| compound | symmetry | case | theory | result |
|---|---|---|---|---|
| NaZr2SbTe2 | R-3m | - | LDA | density of states within about 0.2 eV of the Fermi energy 0.345 states/eV per atom |
| ZrIr2Zn | P4/mmm | +0.75% biaxial strain in the (110) plane | r²SCAN | density of states within about 0.2 eV of the Fermi energy 0.221 states/eV per atom; average electron speed at the Fermi level 5.988 10⁵ m/s; strain energy per atom 2.172 meV atom⁻¹; mean biaxial stress (tension positive) 3.048 GPa |
| Hf2Al | P-62m | - | SOGGA | density of states within about 0.2 eV of the Fermi energy 0.648 states/eV per atom; G_Hill 72.13 GPa; aggregate Young's modulus Y (VRH) 179.1 GPa; elastic modulus C11 191.5 GPa; elastic modulus C12 59.31 GPa; elastic modulus C13 83.02 GPa |
| ScZrW4 | F-43m | (111) biaxial strain, ε = -0.75% | PBEsol | density of states within about 0.2 eV of the Fermi energy 0.654 states/eV per atom; strain energy per atom 2.268 meV atom⁻¹; mean biaxial stress (tension positive) -2.746 GPa |
| ordered LuW0.5Mo0.5 | P4mm | in the unit cell of Sc2WMo | LDA | density of states within about 0.2 eV of the Fermi energy 0.731 states/eV per atom; average electron speed at the Fermi level 4.154 10⁵ m/s |
| L12 Ni3Sn | - | - | LDA+SOC | density of states within about 0.2 eV of the Fermi energy 0.691 states/eV per atom |
| ScAg2Si2 | I4/mmm | - | PBEsol+U+SOC | density of states within about 0.2 eV of the Fermi energy 0.267 states/eV per atom |
| WAl5 | R32 | uniaxially strained by +2.4% along [1-100] | HISS | density of states within about 0.2 eV of the Fermi energy 0.224 states/eV per atom; strain energy per atom 4.696 meV atom⁻¹; uniaxial normal stress (compression negative) 3.742 GPa |
| Ag2NiAl3 | P4/mmm | - | mBEEF | density of states within about 0.2 eV of the Fermi energy 0.194 states/eV per atom |
| niobium monoarsenide | P4/nmm | in the unit cell of HfAs | WC | density of states within about 0.2 eV of the Fermi energy 0.804 states/eV per atom; average electron speed at the Fermi level 4.251 10⁵ m/s |
| AlB2-type hafnium diboride | P6/mmm | uniaxially strained by +2% along [1-100] | rSCAN | density of states within about 0.2 eV of the Fermi energy 0.094 states/eV per atom; strain energy per atom 6.943 meV atom⁻¹; uniaxial normal stress (compression negative) 11.08 GPa |
| ordered PtSe1.5Te0.5 | P3m1 | 1 GPa | rVV10 | density of states within about 0.2 eV of the Fermi energy 0.324 states/eV per atom |
| Sn4SiGe3 | Pmm2 | +6.75% shear strain between [001] and [100] | mBEEF | density of states within about 0.2 eV of the Fermi energy 0.086 states/eV per atom |
| SrMg6Y | P4/mmm | - | r²SCAN | density of states within about 0.2 eV of the Fermi energy 0.748 states/eV per atom |
| Hf4AlN2Te | P-6m2 | - | r²SCAN | density of states within about 0.2 eV of the Fermi energy 0.369 states/eV per atom |
| V3In | Pm-3n | at 6 GPa | r2SCAN+SOC | density of states within about 0.2 eV of the Fermi energy 1.751 states/eV per atom |
| aluminium diboride | P6/mmm | uniaxially strained by +2.4% along [11-20] | SCAN | density of states within about 0.2 eV of the Fermi energy 0.124 states/eV per atom; strain energy per atom 7.784 meV atom⁻¹; uniaxial normal stress (compression negative) 12.71 GPa |
| Ba2SrSc | F-43m | - | HSE06 | density of states within about 0.2 eV of the Fermi energy 1.242 states/eV per atom; average electron speed at the Fermi level 2.342 10⁵ m/s; G_Hill 10.02 GPa; aggregate Young's modulus Y (VRH) 24.42 GPa; elastic modulus C11 21.83 GPa; elastic modulus C12 10.77 GPa |
| Ga3AlAs2Bi2 | P3m1 | in the unit cell of Ga3AlAs2Sb2 | HSE06 | density of states within about 0.2 eV of the Fermi energy 0.032 states/eV per atom |
| Sc4TiO4 | I4/m | - | r²SCAN | density of states within about 0.2 eV of the Fermi energy 0.595 states/eV per atom |
| MoTi3CN | Amm2 | - | HISS | density of states within about 0.2 eV of the Fermi energy 0.290 states/eV per atom |
| Si3C | R3m | 5 GPa | LDA | density of states within about 0.2 eV of the Fermi energy 0.228 states/eV per atom; average electron speed at the Fermi level 8.669 10⁵ m/s |
| YCu4Si2 | I4/mmm | - | r²SCAN | density of states within about 0.2 eV of the Fermi energy 0.284 states/eV per atom |
| CuHf2P3 | P-4m2 | - | HSE06 | density of states within about 0.2 eV of the Fermi energy 0.212 states/eV per atom; G_Hill 44.72 GPa; aggregate Young's modulus Y (VRH) 120.9 GPa; elastic modulus C11 226.4 GPa; elastic modulus C12 103.7 GPa; elastic modulus C13 84.86 GPa |